{"formula": "CaCu2Al3", "sg": "P6/mmm, hexagonal", "xc": "PET-OMAD-S (machine-learned potential)", "bulk modulus [GPa]": 80}